We ran DFT-PBEsol on MoZrCrRu [P4mm] and found that its V/N is 15 A^3/atom.

When ordered AlP0.75As0.25 [Amm2] is calculated with GFN1-xTB (tight binding) (remark: without LO-TO splitting), the highest phonon wavenumber at q = 0 (without LO–TO splitting) is 385 1/cm.